Calculated properties

When interstitial B (B_i) in alpha-germanium telluride is calculated with DFT-HSE06 (remark: this charge state isn't settled), the distance from the B atom to its nearest neighbour, Ge (charge +3) is 2.06 Å, the distance from the B atom to its nearest neighbour, Te (charge 0) is 2.12 Å, the distance from the B atom to its nearest neighbour, Ge (charge -2) is 2.10 Å and the distance from the B atom to its nearest neighbour, Ge (charge -3) is 2.07 Å.